1. platinum diselenide(001) (Pbca), Se-terminated, with Pt beneath: r2SCAN+rVV10 Δz of surface Se (positive away from the slab center) 0.00 Å
2. silver metaphosphate(10-2) (P21/c), O-terminated, with O and AgO beneath: DFT (r2SCAN) Δz of surface O (positive away from the slab center) -0.06 Å
3. L12 TaCo3(111), TaCo3-terminated, with TaCo3 beneath: DFT (r2SCAN) Δz of surface Ta (positive away from the slab center) -0.06 Å, Δz of surface Co (positive away from the slab center) -0.03 Å
4. CaCu5-type NdPt5(10-11), terminated by half a layer of Pt, with Pt and NdPt2 beneath: DFT (r2SCAN) Δz of surface Pt (positive away from the slab center) -0.12 Å
5. LaCoSb2(101) (P4/nmm), Sb-terminated, with CoSb beneath: DFT (r2SCAN) Δz of surface Sb (positive away from the slab center) 0.06 Å
6. CaWF5(11-1) (C2/c), terminated by half a layer of W, with 2 F beneath: r2SCAN+U Δz of surface W (positive away from the slab center) -0.93 Å
7. GdBe13 (Fm-3c), (111) surface, ending in half a plane of Be over half a plane of Be, half a plane of Be and 3 Be: DFT (r2SCAN) Δz of surface Be (positive away from the slab center) -0.14 Å
8. Na2Ba2B10O17(OH)2(10-1) (C2), terminated by OH (out of BOH), with O, BaBO2, B, B (out of BOH) and BO2 beneath: DFT (r2SCAN) Δz of surface H (positive away from the slab center) -0.09 Å, Δz of surface O (positive away from the slab center) -0.02 Å
9. BaMg2P2(0001) (P-3m1), Mg-terminated, with P beneath: r2SCAN+rVV10 Δz of surface Mg (positive away from the slab center) -0.14 Å
10. KHTeOF4(10-1) (P21), terminated by half a layer of F, with half a layer of F and Te beneath: DFT (r2SCAN) Δz of surface F (positive away from the slab center) -0.18 Å
11. YCoSn(100) (Pnma), Y-terminated, with Co beneath: DFT (r2SCAN) Δz of surface Y (positive away from the slab center) -0.25 Å
12. Co3ZnGa2(110) (P4/mmm), Co3ZnGa2-terminated, with Co3ZnGa2 beneath: DFT (r2SCAN) Δz of surface Zn (positive away from the slab center) 0.09 Å, Δz of surface Ga (positive away from the slab center) 0.17 Å, Δz of surface Co (positive away from the slab center) -0.05 Å